First-principles data

In-Zn-O in the amorphous phase (In:Zn at. ratio 1:1), O atom (bonded to 2 In and 1 Zn; 3.18 Å from the defect) at interstitial H (charge +1; as a hydroxyl; nearest metals In at 2.6 Å, Zn at 2.6 Å, In at 2.6 Å, In at 2.7 Å and In at 3.2 Å) by LAK on r²SCAN geometries (remark: such values missed their lab check; a learned potential made the glass) -> ¹⁷O QCC (C_Q) 4.75 MHz
amorphous In2O3 (a-In2O3), O atom (neighbours In at 2.12 Å (which has 6 O), In at 2.14 Å (3 O), In at 2.15 Å (6 O); 2.67 Å from the defect) at an O vacancy holding two H (charge 0; as two H on metals; the missing O was bonded to 3 In; nearest metals In at 2.2 Å, In at 2.3 Å, In at 2.4 Å, In at 3.2 Å and In at 3.2 Å) by LAK on r²SCAN geometries (remark: such values missed their lab check; a learned potential made the glass) -> ¹⁷O QCC (C_Q) 3.74 MHz, asymmetry η_Q of the quadrupole coupling tensor 0.72
In-Zn-O in the amorphous phase (In:Zn at. ratio 5:1), O atom (of a hydroxyl; neighbours Zn at 1.91 Å (which has 5 O), In at 2.10 Å (5 O); H at 1.005 Å; 1.0 Å from the defect) at interstitial H (charge -1; as a hydroxyl; nearest metals Zn at 2.3 Å, Zn at 2.6 Å, In at 2.7 Å, In at 2.7 Å and In at 3.0 Å) by LAK on r²SCAN geometries (remark: such values missed their lab check; a learned potential made the glass; it may ionize in a larger cell; metals trap two of the electrons, and in HSE06 such forms are almost never as stable as charge +1; includes a lasting rearrangement of the glass; the sign means little, as η is near 1) -> ¹⁷O QCC (C_Q) -4.96 MHz, asymmetry η_Q of the quadrupole coupling tensor 0.77
amorphous In-Ga-Zn oxide (In:Ga:Zn = 1:4:1), O atom (bonded to 3 Ga; 3.65 Å from the defect) (the lower in coupling of 2 such) at an O vacancy holding two H (charge +2; as one H on metal and a hydroxyl; the missing O was bonded to 2 Ga and 1 Zn; nearest metals Ga at 1.9 Å, Ga at 2.2 Å, Zn at 2.6 Å, Ga at 3.0 Å and Ga at 3.6 Å) by r²SCAN (remark: such values missed their lab check; a learned potential made the glass) -> ¹⁷O QCC (C_Q) 5.88 MHz, asymmetry η_Q of the quadrupole coupling tensor 0.30
amorphous In-Ga oxide (In:Ga = 1:5), O atom (bonded to 3 Ga; 3.26 Å from the defect) at an O vacancy (charge 0; the missing O was bonded to 3 Ga; nearest metals Ga at 1.5 Å, Ga at 1.6 Å, Ga at 2.1 Å, Ga at 3.3 Å and Ga at 3.4 Å) by r²SCAN (remark: such values missed their lab check; a learned potential made the glass) -> ¹⁷O QCC (C_Q) 5.05 MHz, asymmetry η_Q of the quadrupole coupling tensor 0.30
In-Zn-O in the amorphous phase (In:Zn at. ratio 1:2), O atom (bonded to 1 In and 3 Zn; 2.92 Å from the defect) at an O vacancy (charge +2; the missing O was bonded to 1 In and 3 Zn; nearest metals Zn at 2.0 Å, Zn at 2.1 Å, Zn at 2.5 Å, In at 2.8 Å and In at 2.9 Å) by HSE06 on r²SCAN geometries (remark: such values missed their lab check; a learned potential made the glass; includes a lasting rearrangement of the glass) -> ¹⁷O QCC (C_Q) 2.34 MHz
amorphous InGaZnO_x (In/Ga/Zn molar ratio 2/1/3), O atom (bonded to 2 In and 1 Ga; 2.83 Å from the defect) at an O vacancy holding one H (charge -1; as H on metal; the missing O was bonded to 2 In and 2 Zn; nearest metals In at 1.4 Å, In at 2.3 Å, Zn at 2.4 Å, Zn at 3.1 Å and Zn at 3.1 Å) by HSE06 on r²SCAN geometries (remark: such values missed their lab check; a learned potential made the glass; it may ionize in a larger cell; metals trap two of the electrons, and in HSE06 such forms are almost never as stable as charge +1) -> ¹⁷O QCC (C_Q) 4.69 MHz
amorphous InGaZnO_x (In/Ga/Zn molar ratio 5/1/3), O atom (bonded to 1 In, 1 Ga and 2 Zn at 1.98 to 2.16 Å), defect-free, quenched sample 5 by r²SCAN with semicore states (remark: such values missed their lab check; a learned potential made the glass) -> ¹⁷O QCC (C_Q) 2.26 MHz
Ga-Zn-O in the amorphous phase (Ga:Zn at. ratio 1:5), O atom (neighbours Ga at 1.84 Å (which has 4 O), Zn at 1.93 Å (4 O), Zn at 1.96 Å (4 O); 3.05 Å from the defect) at an O vacancy holding one H (charge +1; as H on metal; the missing O was bonded to 4 Zn; nearest metals Zn at 1.9 Å, Zn at 2.0 Å, Zn at 2.0 Å, Zn at 2.4 Å and Zn at 3.1 Å) by LAK on r²SCAN geometries (remark: such values missed their lab check; a learned potential made the glass) -> ¹⁷O QCC (C_Q) 4.69 MHz, asymmetry η_Q of the quadrupole coupling tensor 0.10
amorphous InGaZnO4 (cooled at 270 K/ps), O atom (bonded to 1 In, 1 Ga and 2 Zn; 2.89 Å from the defect) at an O vacancy (charge +2; the missing O was bonded to 1 In, 1 Ga and 1 Zn; nearest metals Zn at 1.9 Å, In at 2.2 Å, Zn at 2.5 Å, Ga at 3.1 Å and Zn at 3.4 Å) by HSE06 on r²SCAN geometries (remark: such values missed their lab check; a learned potential made the glass; includes a lasting rearrangement of the glass) -> ¹⁷O QCC (C_Q) 3.16 MHz
amorphous InGaZnO_x (In/Ga/Zn molar ratio 1/1/4), O atom (bonded to 2 Ga and 1 Zn; 2.80 Å from the defect) at an O vacancy holding one H (charge +1; as H on metal; the missing O was bonded to 2 Ga and 2 Zn; nearest metals Ga at 1.8 Å, Ga at 1.9 Å, Zn at 2.5 Å, Zn at 2.7 Å and Zn at 3.3 Å) by HSE06 on r²SCAN geometries (remark: such values missed their lab check; a learned potential made the glass; includes a lasting rearrangement of the glass) -> ¹⁷O QCC (C_Q) 6.03 MHz
amorphous Ga2O3 (a-Ga2O3), O atom (bonded to 3 Ga; 2.68 Å from the defect) at an O vacancy (charge 0; the missing O was bonded to 3 Ga; nearest metals Ga at 1.4 Å, Ga at 1.6 Å, Ga at 2.3 Å, Ga at 3.1 Å and Ga at 3.6 Å) by HSE06 on r²SCAN geometries (remark: such values missed their lab check; a learned potential made the glass) -> ¹⁷O QCC (C_Q) 6.02 MHz
In-Zn-O in the amorphous phase (In:Zn at. ratio 2:1), O atom (bonded to 3 In and 1 Zn; 2.85 Å from the defect) at an O vacancy (charge 0; the missing O was bonded to 3 In; nearest metals In at 1.6 Å, In at 2.0 Å, In at 2.1 Å, Zn at 3.6 Å and Zn at 3.6 Å) by HSE06 on r²SCAN geometries (remark: such values missed their lab check; a learned potential made the glass) -> ¹⁷O QCC (C_Q) -3.13 MHz
Ga-Zn-O in the amorphous phase (Ga:Zn at. ratio 2:1), O atom (bonded to 3 Ga at 1.84 to 1.93 Å) (the higher in coupling of 2 such), defect-free, quenched sample 5 by r²SCAN with semicore states (remark: such values missed their lab check; a learned potential made the glass) -> ¹⁷O QCC (C_Q) 5.83 MHz
In-Ga-O in the amorphous phase (In:Ga at. ratio 1:2), O atom (bonded to 2 In and 2 Ga; 3.06 Å from the defect) at an O vacancy (charge +2; the missing O was bonded to 2 Ga; nearest metals Ga at 2.2 Å, Ga at 2.7 Å, Ga at 2.9 Å, In at 3.4 Å and In at 3.5 Å) by r²SCAN (remark: such values missed their lab check; a learned potential made the glass) -> ¹⁷O QCC (C_Q) 2.90 MHz, asymmetry η_Q of the quadrupole coupling tensor 0.46
amorphous InGaZnO_x (In/Ga/Zn molar ratio 1/1/2), O atom (bonded to 2 Ga and 1 Zn; to 2 Ga without the defect; 3.07 Å from the defect) at an O vacancy (charge +2; the missing O was bonded to 1 In and 2 Zn; nearest metals Zn at 2.0 Å, Zn at 2.4 Å, In at 2.7 Å, Ga at 3.1 Å and Ga at 3.5 Å) by LAK on r²SCAN geometries (remark: such values missed their lab check; a learned potential made the glass) -> ¹⁷O QCC (C_Q) 5.55 MHz
amorphous InGaZnO_x (In/Ga/Zn molar ratio 3/2/1), O atom (bonded to 3 In and 1 Zn; 3.63 Å from the defect) at an O vacancy (charge +2; the missing O was bonded to 3 In; nearest metals In at 2.0 Å, In at 2.3 Å, In at 2.4 Å, Ga at 3.1 Å and Ga at 3.4 Å) by LAK on r²SCAN geometries (remark: such values missed their lab check; a learned potential made the glass) -> ¹⁷O QCC (C_Q) -3.11 MHz
In-Ga-O in the amorphous phase (In:Ga at. ratio 3:1), O atom (bonded to 2 In and 1 Ga; 3.66 Å from the defect) at interstitial H (charge -1; as a hydroxyl; nearest metals Ga at 2.3 Å, In at 2.7 Å, In at 2.8 Å, In at 2.9 Å and In at 3.1 Å) by r²SCAN (remark: such values missed their lab check; a learned potential made the glass; metals trap two of the electrons, and in HSE06 such forms are almost never as stable as charge +1; includes a lasting rearrangement of the glass) -> ¹⁷O QCC (C_Q) 5.39 MHz, asymmetry η_Q of the quadrupole coupling tensor 0.86
amorphous InGaZnO_x (In/Ga/Zn molar ratio 4/2/3), O atom (bonded to 2 In and 2 Zn; 3.18 Å from the defect) at an O vacancy holding one H (charge -1; as H on metal; the missing O was bonded to 1 In, 1 Ga and 2 Zn; nearest metals Ga at 1.7 Å, Zn at 1.9 Å, Zn at 1.9 Å, In at 2.6 Å and Ga at 3.2 Å) by HSE06 on r²SCAN geometries (remark: such values missed their lab check; a learned potential made the glass; metals trap two of the electrons, and in HSE06 such forms are almost never as stable as charge +1) -> ¹⁷O QCC (C_Q) 2.62 MHz
In-Zn-O in the amorphous phase (In:Zn at. ratio 1:3), O atom (bonded to 2 In and 1 Zn; 2.97 Å from the defect) at an O vacancy (charge +2; the missing O was bonded to 1 In and 3 Zn; nearest metals Zn at 2.2 Å, Zn at 2.4 Å, Zn at 2.4 Å, In at 2.6 Å and Zn at 3.1 Å) by HSE06 on r²SCAN geometries (remark: such values missed their lab check; a learned potential made the glass; the sign means little, as η is near 1) -> ¹⁷O QCC (C_Q) 6.10 MHz
amorphous InGaZnO_x (In/Ga/Zn molar ratio 2/1/2), O atom (bonded to 2 In and 1 Zn at 1.92 to 2.10 Å), defect-free, quenched sample 5 by LAK on r²SCAN geometries (remark: such values missed their lab check; a learned potential made the glass) -> ¹⁷O QCC (C_Q) 4.85 MHz
Ga-Zn-O in the amorphous phase (Ga:Zn at. ratio 5:1), O atom (bonded to 2 Ga and 2 Zn; 3.74 Å from the defect) at an O vacancy holding two H (charge 0; as two H on metals; the missing O was bonded to 3 Ga; nearest metals Ga at 1.8 Å, Ga at 2.1 Å, Ga at 2.2 Å, Ga at 3.1 Å and Zn at 3.4 Å) by r²SCAN (remark: such values missed their lab check; a learned potential made the glass; the sign means little, as η is near 1) -> ¹⁷O QCC (C_Q) -2.67 MHz, asymmetry η_Q of the quadrupole coupling tensor 0.93
amorphous InGaZnO_x (In/Ga/Zn molar ratio 3/1/1), O atom (bonded to 2 In and 2 Zn at 1.89 to 2.21 Å), defect-free, quenched sample 6 by LAK on r²SCAN geometries (remark: such values missed their lab check; a learned potential made the glass) -> ¹⁷O QCC (C_Q) 1.58 MHz
amorphous Ga-Zn oxide (Ga:Zn = 1:2), O atom (bonded to 1 Ga and 3 Zn; 3.24 Å from the defect) at interstitial H (charge +1; as a hydroxyl; nearest metals Ga at 2.2 Å, Ga at 2.4 Å, Zn at 2.5 Å, Zn at 2.7 Å and Zn at 2.9 Å) by r²SCAN (remark: such values missed their lab check; a learned potential made the glass) -> ¹⁷O QCC (C_Q) -3.58 MHz, asymmetry η_Q of the quadrupole coupling tensor 0.60
amorphous InGaZnO_x (In/Ga/Zn molar ratio 10/1/1), O atom (bonded to 3 In; to 4 In without the defect; 3.11 Å from the defect) at interstitial H (charge +1; as a hydroxyl; nearest metals In at 2.7 Å, In at 2.7 Å, In at 2.9 Å, Zn at 3.1 Å and In at 3.1 Å) by r²SCAN (remark: such values missed their lab check; a learned potential made the glass) -> ¹⁷O QCC (C_Q) 3.89 MHz, asymmetry η_Q of the quadrupole coupling tensor 0.48
amorphous Ga-Zn oxide (Ga:Zn = 1:1), O atom (bonded to 1 Ga and 2 Zn; 3.61 Å from the defect) at an O vacancy (charge +2; the missing O was bonded to 1 Ga and 3 Zn; nearest metals Ga at 2.2 Å, Zn at 2.7 Å, Zn at 2.8 Å, Zn at 2.8 Å and Zn at 3.1 Å) by r²SCAN (remark: such values missed their lab check; a learned potential made the glass; includes a lasting rearrangement of the glass; the sign means little, as η is near 1) -> ¹⁷O QCC (C_Q) -4.83 MHz, asymmetry η_Q of the quadrupole coupling tensor 0.94
amorphous InGaZnO_x (In/Ga/Zn molar ratio 1/3/6), O atom (bonded to 1 Ga and 2 Zn; 2.95 Å from the defect) at interstitial H (charge -1; as H on metal; nearest metals Ga at 1.6 Å, Ga at 2.0 Å, Ga at 2.9 Å, In at 3.0 Å and Zn at 3.3 Å) by HSE06 on r²SCAN geometries (remark: such values missed their lab check; a learned potential made the glass; usually not the lowest form at this charge) -> ¹⁷O QCC (C_Q) 4.01 MHz
In-Ga-O in the amorphous phase (In:Ga at. ratio 2:1), O atom (bonded to 2 In and 1 Ga; 2.66 Å from the defect) at interstitial H (charge -1; as H on metal; nearest metals In at 1.9 Å, In at 1.9 Å, Ga at 2.6 Å, In at 3.2 Å and Ga at 3.3 Å) by r²SCAN (remark: such values missed their lab check; a learned potential made the glass; usually not the lowest form at this charge; includes a lasting rearrangement of the glass) -> ¹⁷O QCC (C_Q) 5.51 MHz, asymmetry η_Q of the quadrupole coupling tensor 0.52
In-Ga-O in the amorphous phase (In:Ga at. ratio 1:1), O atom (bonded to 1 In and 2 Ga; 3.89 Å from the defect) at interstitial H (charge +1; as a hydroxyl; nearest metals In at 2.7 Å, In at 2.7 Å, In at 2.8 Å, Ga at 3.0 Å and Ga at 3.4 Å) by LAK on r²SCAN geometries (remark: such values missed their lab check; a learned potential made the glass) -> ¹⁷O QCC (C_Q) 4.79 MHz
In-Zn-O in the amorphous phase (In:Zn at. ratio 1:5), O atom (bonded to 4 Zn; 2.97 Å from the defect) at an O vacancy (charge +2; the missing O was bonded to 4 Zn; nearest metals Zn at 1.9 Å, Zn at 2.2 Å, Zn at 2.5 Å, Zn at 2.5 Å and Zn at 3.3 Å) by r²SCAN (remark: such values missed their lab check; a learned potential made the glass) -> ¹⁷O QCC (C_Q) -2.27 MHz, asymmetry η_Q of the quadrupole coupling tensor 0.53
amorphous InGaZnO_x (In/Ga/Zn molar ratio 1/3/2), O atom (bonded to 2 Ga and 2 Zn; 2.26 Å from the defect) at an O vacancy holding two H (charge 0; as two H on metals; the missing O was bonded to 2 Ga and 2 Zn; nearest metals Zn at 1.9 Å, Ga at 2.0 Å, Ga at 2.1 Å, Zn at 2.4 Å and Zn at 3.4 Å) by HSE06 on r²SCAN geometries (remark: such values missed their lab check; a learned potential made the glass) -> ¹⁷O QCC (C_Q) 3.73 MHz